Simulation summary

TPSSh gives C10H6Se2 (P-1, triclinic) a calculated band gap of 3.02 eV.